Calculations on the aqueous oxidation of the Si-Si bond of SiF3-SiH2PH2 (a cluster model of phosphorus-doped silicon) by HO2⁻ (3 further explicit waters, etchant at 1 mol/L, multistep oxidation) with ωB97M-V/C-PCM//B3LYP-D4 (remark: this method missed its lab check) yield an overall free-energy barrier ΔG‡ (25 °C, largest climb from the reactants or any earlier minimum) of 39.2 kJ mol⁻¹ and a log10 of the reaction rate per bond in 1/s from the Eyring equation at 25 °C with 1 M etchant of 5.9.
Calculations on the aqueous cleavage of the Si-N bond of Si(CH3)(OH)2-NHSiH3 (a cluster model of SiCN) by HF with HCl (3 further explicit waters, etchant at 1 mol/L, its parts already together, associative path) with ωB97M-V/SMD//B3LYP-D4 (remark: this method missed its lab check; ωB97M-V's Si-N barriers are far below those from measured etch rates) yield an overall free-energy barrier ΔG‡ (25 °C, largest climb from the reactants or any earlier minimum) of 23.2 kJ mol⁻¹ and a base-10 logarithm of the per-bond Eyring rate in s⁻¹ at 25 °C and a pre-associated etchant concentration of 1 mol L⁻¹ of 8.7.
Calculations on the Si(SiH₃)₃-H + HO₂⁻ reaction (aqueous Si-H oxidation, cluster model of Si) (4 further explicit waters, etchant at 1 mol/L, multistep oxidation) with LC-ωPBE-D3(BJ)/SMD//B3LYP-D4 (remark: this method missed its lab check) yield an overall free-energy barrier ΔG‡ (25 °C, largest climb from the reactants or any earlier minimum) of 122.8 kJ mol⁻¹ and a log10 of the reaction rate per bond in 1/s from the Eyring equation at 25 °C with 1 M etchant of -8.7.
With PBE0-D3(BJ)/SMD//B3LYP-D4, we obtain for the reaction of the HF₂⁻ anion with Ge(OH)₃–OGe(OH)₃ (model compound for GeO₂) that cleaves the Ge–O linkage in water (6 further explicit waters, etchant at 1 mol/L, associative path) (remark: this method missed its lab check) an overall free-energy barrier ΔG‡ (25 °C, largest climb from the reactants or any earlier minimum) of 15.9 kJ mol⁻¹ and a log10 of the reaction rate per bond in 1/s from the Eyring equation at 25 °C with 1 M etchant of 10.0.
Calculations on H₂F₃⁻-mediated Si–N bond breaking in the Si(NH₂)₂(OH)-NH₂ cluster model of silicon nitride in water (3 further explicit waters, etchant at 1 mol/L, a second alternative to the lowest path found, associative path) with ωB97M-V/SMD//B3LYP-D4 (remark: this method missed its lab check; ωB97M-V's Si-N barriers are far below those from measured etch rates) yield an overall free-energy barrier ΔG‡ (25 °C, largest climb from the reactants or any earlier minimum) of 33.5 kJ mol⁻¹.